r2SCAN with a full core hole gives an O atom (neighbours Ga at 1.85 Å (which has 4 O), Zn at 1.91 Å (3 O), Zn at 2.06 Å (4 O), Zn at 2.08 Å (3 O); 3.04 Å from the defect) at an O vacancy (charge 0; the missing O was bonded to 1 Ga and 3 Zn; nearest metals Ga at 1.6 Å, Zn at 1.7 Å, Zn at 2.5 Å, Zn at 2.6 Å and Zn at 3.7 Å) in low-density non-crystalline InGaZnO$_{4}$ (mass density 5.24 g/cm³) (remark: such values missed their lab check; a learned potential made the glass) a shift in the O K-edge absorption threshold with respect to the same atom without the defect of -0.07 eV and an O K-edge absorption centroid shift relative to the same atom without the defect of 0.12 eV.